When a surface Ga atom (bonded to H and 3 N; 0.1 Å above the adsorbate-free surface's top heavy atom; one of 2 alike) beside reacted Si2H6 (split into H4Si2 (on N) and 2 × H (on Ga)) on bare GaN(101̄0) surface (coverage 1.01 per nm²) is calculated with r2SCAN on r2SCAN+rVV10 geometries (remark: other products may be lower), the ground-state QTAIM charge of Ga is 1.46 e and the atoms-in-molecules (AIM) charge on Ga with the core vacancy present and its charge counted is 1.77 e.
When the surface step NH₃* + I* → NH₂* + HI* on an Mo(110) slab carrying 6.2 preadsorbed I atoms per nm² (1.12 nm² cell) is calculated with r2SCAN+rVV10//rev-vdW-DF2 (remark: not checked against measurements), the Δ_rE for separately adsorbed species is 1.70 eV.
When gaseous GaMe2(NSi2H6) (name: (disilylamido)dimethylgallium) is calculated with binary-encounter-Bethe (BEB) theory on G0W0 levels//ωB97X-D3(BJ) (remark: not checked against measurements), the electron energy at the ionization cross section maximum is 68 eV.
When F_O-Sc_Mg in cubic magnesium oxide [Fm3̄m] (in its lowest form at each charge) is calculated with DD-r2SCAN (remark: the supercell may bias an open shell's anisotropy; not checked against measurements), the (dE_f/dε_∥)_min over orientations, (001) biaxial strain, tension positive, q = +1, E_F = E_VBM is -145 meV/%, the maximum dE_f/dε over defect orientations for biaxial tensile strain in the (001) plane, q = +1, E_F at the VBM is -99 meV/%, the minimum ∂E_form/∂ε over orientations, uniaxial tension along [110] with lateral relaxation, charge state +1, Fermi level at E_v is -68 meV/% and the strain coefficient of the formation energy (tension positive) for uniaxial loading along [110] with free lateral relaxation, most positive over orientations, charge +1, Fermi level at E_V is -47 meV/%.
We ran PBEsol ΔSCF on r2SCAN+rVV10 geometries on a C atom (bonded to H and 2 C, and to Pt of the surface; one of 3 alike) of intact adsorbed pyridine on bare Pt(111) (coverage 0.94 per nm²) (remark: not checked against measurements) and found that its core-level C 1s binding-energy shift (relative to C bonded to H and 2 C in gaseous pyridine, a mean over 3 such atoms, after adding the adsorbate-free surface's work function) is -0.64 eV.
We ran ωB97M-V/SMD//B3LYP-D4 on the aqueous oxidation of the Si-H bond of Si-H at a corner of a ten-atom cage cut from silicon and capped with H, as on a (111) face (a cluster model of silicon) by ClO⁻ (3 further explicit waters, etchant at 1 mol/L, multistep oxidation) (remark: this method missed its lab check; only the oxidant's O transfer was searched, and its Cl transfer may be much faster) and found that its gas-phase electronic contribution to ΔG‡ at 25 °C is -45.9 kJ mol⁻¹, its solvation part of ΔG_act (continuum model, T = 25 °C) is 79.3 kJ mol⁻¹, its ZPE contribution to ΔG‡ at 25 °C is 2.9 kJ mol⁻¹, its ΔH‡_thermal (25 °C, excl. ZPE) is 1.2 kJ mol⁻¹ and its contribution of the entropy of activation to ΔG‡ at 25 °C (−TΔS‡) is 56.5 kJ mol⁻¹.
When the Co_O defect in tetragonal iridium oxide [P4₂/mnm] is calculated with optB86b-vdW on r2SCAN geometries (remark: not checked against measurements), the solution energy of Co relative to bulk Co and O₂ is 5.05 eV.
When the gas-phase reaction SiH₃N(CH₃)₂ + CH₃CH(CH₃)OH → SiH₃OCH(CH₃)₂ + HN(CH₃)₂ is calculated with transition-state theory with Eckart tunneling on ωB97M-V//ωB97X-D3(BJ) (remark: this method missed its lab check on rates), the log10(k_∞/cm³ molecule⁻¹ s⁻¹) at 100 °C is -23.1, the log10(k_∞/cm³ molecule⁻¹ s⁻¹) at 200 °C is -21.6, the log10(k_∞/cm³ molecule⁻¹ s⁻¹) at 300 °C is -20.6 and the log10(k_∞/cm³ molecule⁻¹ s⁻¹) at 400 °C is -19.9.
When a freestanding 0.24-nm-thick (110)-oriented thin film of cubic ScAl [Pm3̄m] (1 atomic layer, 300 K, current along [1-10]) is calculated with r2SCAN (remark: not checked against measurements; the relaxation wasn't fully converged; magnetic here, unlike the bulk, perhaps spuriously), the width-normalised Sharvin conductance G_Sh/W is 1.96 G₀/nm, the ballistic conductance per unit cross-sectional area is 0.635 ×10¹⁵ S/m², the ballistic G/A as a fraction of the bulk value is 1.64, the (σ/τ)/(σ/τ)_bulk at equal constant τ is 1.35 and the G↑/(G↑ + G↓) in the ballistic limit (↑ = majority spin) is 56 %.
We ran PBEsol on bulk diffusion of Ar in Rh (remark: the same calculation in r2SCAN missed its lab check) and found that its energy difference between substitutional Ar and the most stable state of Ar there is 0.00 eV and its E(Ar_Rh + V_Rh pair) − E(most stable Ar state there) is 0.62 eV.
We ran PBEsol ΔSCF on r2SCAN+rVV10 geometries on a surface O atom (bonded to H and 2 La, and to Hf of the adsorbate; donating an H bond to O; 0.1 Å above the adsorbate-free surface's top heavy atom) beside the adsorbed product of the step O-H* + Hf(NEtMe)4 → O-Hf(NEtMe)3* + HNEtMe on hydroxylated (0001) surface of hexagonal La₂O₃ with 10.0 OH groups per nm² (coverage 0.83 per nm²) (remark: its lab check passed, but had no case like this; one of several forms of this termination; the surface is metastable, as it has a lower form; the substrate's O line converged slowly; the product may have lower forms; a little less sure, as it converged slowly) and found that its O 1s relative binding energy (substrate line set to zero) is 2.34 eV.
When gaseous Ge(OH)(hfac) (name: (hexafluoroacetylacetonato)(hydroxo)germanium) is calculated with G0W0@ωB97X-D3(BJ)//ωB97X-D3(BJ) (remark: not checked against measurements), the ionisation energy of occupied level 24, counted from the highest, degenerate levels grouped is 26.1 eV, the ionisation energy of occupied level 25, counted from the highest, degenerate levels grouped is 30.6 eV, the ionisation energy of occupied level 26, counted from the highest, degenerate levels grouped is 33.3 eV and the ionisation energy of occupied level 27, counted from the highest, degenerate levels grouped is 38.6 eV.
We ran harmonic transition-state theory on RPBE//rev-vdW-DF2 on bond scission in Mo(NH₂)(CO)₅* to give Mo(NH₂)(CO)₄* and CO* on a β-Mo₂N(001) slab terminated by Mo and N atoms (remark: only an estimate, as no saddle converged) and found that its log10(k_f/s⁻¹) at 200 °C is 11.7, its log10(k_f/s⁻¹) at 300 °C is 11.9 and its log10(k_f/s⁻¹) at 400 °C is 12.0.
When an O atom (neighbours Ga at 1.84 Å (which has 4 O), Ga at 1.95 Å (5 O), Ga at 2.06 Å (5 O); 3.13 Å from the defect) at an O vacancy (charge 0; the missing O was bonded to 1 In, 1 Ga and 1 Zn; nearest metals Ga at 1.5 Å, In at 1.6 Å, Zn at 2.2 Å, Ga at 3.3 Å and Ga at 3.6 Å) in amorphous mixed oxide of indium, gallium and zinc in the atomic proportions 1:4:1 is calculated with LAK with a full core hole on r2SCAN geometries (remark: such values missed their lab check; a learned potential made the glass), the oxygen K-edge absorption threshold shift ΔE relative to the same atom in the absence of the defect is 0.10 eV and the centre-of-gravity shift of the O K-edge absorption spectrum with respect to the same atom in the defect-free cell is 0.14 eV.
When atomically adsorbed hydrogen on Nb-covered NbSi₂(101̄2) (Si-terminated, initial Nb coverage 16.9 per nm²) (1.53 nm² cell) is calculated with rev-vdW-DF2 (remark: this method missed its lab check on clean surfaces; the surface itself rearranges; the layer rearranges into a lower form than its reference; an adsorbed state may be short-lived; the layer is metastable), the E_f [reference species: H₂(g)] is -0.92 eV and the change in adsorbate binding energy from the clean surface (positive = weakened, negative = strengthened) is -0.47 eV.
When the reaction Ni(CH2CHCH2)(Cp)* → Ni(CH2CHCH2)* + (Cp)* on Si-terminated NiSi2(111) precovered with 15.6 Ni per nm² (1.15 nm² cell) is calculated with harmonic transition-state theory on rev-vdW-DF2 (remark: this method missed its lab check on clean surfaces' barriers; close to its periodic image, so may depend on the cell's size; may be too fast, as any rise to the separated fragments isn't counted), the log10(k_f/s⁻¹) at 200 °C is 11.2, the log10(k_f/s⁻¹) at 300 °C is 11.6, the log10(k_f/s⁻¹) at 400 °C is 11.9 and the log10 γ at 300 °C, γ = reaction probability per gas-surface collision is 0.0.
We ran r2SCAN-D4//ωB97X-D3(BJ) on the reactant complex of the gas-phase protolysis Hf(NH2)3F + NH3 → Hf(NH2)4 + HF (singlet) (remark: not checked against measurements) and found that its ΔH_298 with respect to the isolated reactants is -62.9 kJ mol⁻¹.
When a Zn atom (bonded to 4 O; 2.46 Å from the defect) at interstitial H (charge -1; as a hydroxyl; nearest metals Zn at 2.5 Å, Zn at 2.5 Å, In at 2.7 Å, Ga at 2.7 Å and Zn at 3.2 Å) in amorphous In-Ga-Zn oxide (In:Ga:Zn = 2:1:3) is calculated with LAK on r2SCAN geometries (remark: such values missed their lab check; a learned potential made the glass; it may ionize in a larger cell; metals trap two of the electrons, and in HSE06 such forms are almost never as stable as charge +1), the ⁶⁷Zn NQCC (C_Q) is 19.5 MHz.
When dicobalt hexacarbonyl tert-butylacetylene adsorbed on chlorinated rutile TiO2(110), with 2.6 terminal Cl and 2.6 bridging Cl per nm² (coverage 0.44 per nm², intact) is calculated with r2SCAN+rVV10, the E_def,surf is 0.20 eV, the deformation energy of the adsorbate is 0.14 eV, the interaction energy of the deformed adsorbate and surface is -1.75 eV and the E_c^nl contribution to E_ads is -0.85 eV.
We ran HSE06//r2SCAN+rVV10 on Al₁ on 1.5% biaxially strained (tensile) monolayer WS₂ (remark: the same calculation in r2SCAN+rVV10 missed its lab check on barriers; the program warned about an electronic state; may depend on the cell and k-mesh) and found that its lowest-barrier direction's hop activation energy is 0.263 eV.
We ran HISS on Al on In's site near the interface of amorphous HfO2 on amorphous In3GaZn2O8 (0.6 Å into the amorphous In3GaZn2O8 from interface 2, at a site bonded to 6 O, Fermi level at the VBM of amorphous In3GaZn2O8, against fcc Al and tetragonal In) (remark: one site in one model; a hybrid's energy for a metal is a doubtful reference; not checked against measurements) and found that its formation energy of the defect with charge q = 0 is -3.38 eV.
When the band of the antisymmetric N-C stretch of CH3 bonded to N (mixed with the rock of CH3 bonded to N; the higher in wavenumber of 2 such; one mode per cell) at the reacting site after the step SiMe3* → SiMe2* + Me* (earlier: SiMe3(NMe2) dissociates at its bond to NMe2) on clean (111) surface of aluminum (1.1 nm² cell) is calculated with PBEsol (remark: the product may have lower forms), the ⟨d⟩ of the stretching bonds is 1.470 Å.
We ran r2SCAN on B_Si-Ge_Si in beta-silicon nitride [P6₃/m] (in its lowest form at each charge) (remark: not checked against measurements) and found that its (0/-) thermodynamic transition level above the valence band edge is 0.38 eV, its d(E_T − E_V)/dp, 0/-1 level is -1 meV/GPa and its d[E_C − ε(0/-1)]/dP is 15 meV/GPa.
When H_ad–Mn_Mo complex, free-standing 2H-phase MoTe₂ single layer is calculated with HSE06, the most positive stable charge state is 1 e and the lowest accessible stable charge state q is -1 e.
We ran HSE06 on r2SCAN geometries on P-doped β-Ga₂O₃ (C2/m, 8.33% of Ga sites substituted, 3.2×10²¹ cm⁻³) (periodic array of neutral dopants, site beside 4 O, at the undoped r2SCAN lattice, site symmetry m, no spin-orbit coupling) (remark: not checked against measurements; another form is close in energy, and other methods may prefer it) and found that its ΔE_VBM (doped minus undoped, host cores aligned) is -0.082 eV, its fraction of spectral weight preserved at the valence band edge is 72 % and its fraction of the valence band edge state on phosphorus is 0.2 %.
We ran LDA on a bilayer of GaSe-type GaInSe2 (Se-Ga-In-Se from the bottom) on SnSe2 in AbC AccA stacking (sites lettered from the bottom, anions in capitals, strained to a common lattice) (remark: not checked against measurements) and found that its E_v vs. top-surface vacuum level is -6.066 eV and its vacuum-aligned CBM (top-side vacuum reference) is -5.583 eV.
When an O atom (bonded to 3 In and 1 Zn at 2.02 to 2.30 Å) in a-InZnO (In:Zn = 5:1) (defect-free, quenched sample 5) is calculated with r2SCAN with semicore states (remark: such values missed their lab check; a learned potential made the glass), the ¹⁷O quadrupole coupling constant (C_Q) is -2.33 MHz.
We ran RPBE//rev-vdW-DF2 on Ir(acac)3 adsorbed on Ir(111) precovered with 3.7 CO per nm² (1.61 nm² cell, acac: acetylacetonate) (remark: the same calculation in rev-vdW-DF2 missed its lab check on clean surfaces) and found that its surface binding energy of the adsorbate, E_b (negative if bound) is 2.87 eV and its change in adsorbate binding energy from the clean surface (positive = weakened, negative = strengthened) is 1.34 eV.
We ran ωB97X-D3(BJ) on gaseous NbCl5(NMe3) (name: pentachloro(trimethylamine)niobium) and found that its ZPE correction is 3.607 eV.
When the pre-reaction complex in the gas-phase reaction of WCl₅ with cyclo[OSiH₂OSiH₂OSiH₂OSiH₂] to give W(OSiH₂OSiH₂OSiH₂OSiH₂Cl)Cl₄ (doublet; second reactant: a molecular model of a siloxane ring of four Si; surface modeled: silica) is calculated with ωB97M-V//ωB97X-D3(BJ) (remark: not checked against measurements; strong spin-orbit coupling is left out), the ΔH_298 with respect to the isolated reactants is -48.2 kJ mol⁻¹.
We ran binary-encounter-Bethe (BEB) theory on G0W0 levels//ωB97X-D3(BJ) on gaseous Ru(EtCp)(CO)2 (name: dicarbonyl(ethylcyclopentadienyl)ruthenium) (remark: not checked against measurements) and found that its total electron ionization cross section at 50 eV is 28.0 Å², its total electron ionization cross section at 70 eV is 29.8 Å², its total electron ionization cross section at 100 eV is 29.3 Å², its total electron ionization cross section at 200 eV is 23.7 Å², its total electron ionization cross section at 500 eV is 14.1 Å² and its total electron ionization cross section at 1000 eV is 8.62 Å².
We ran r2SCAN ΔSCF on HSE06 geometries on a Hf atom (bonded to 8 O at 1.99 to 2.49 Å; 2.0 Å from the defect's centre; 5.3 Å into the amorphous HfO2 from the interface) at an O vacancy (charge +2; 3.7 Å into the amorphous HfO2 from the interface) in a stack of non-crystalline HfO₂ layer over a non-crystalline InGaZnO₄ underlayer (remark: atoms' shifts narrowly missed their lab check; one small model of the interface; includes a wider rearrangement of the stack; the frozen core made Hf's shifts 21% too large in test molecules) and found that its E_B − ⟨E_B⟩ for Hf 4f (average taken inside the amorphous HfO₂ without the defect) is 0.46 eV.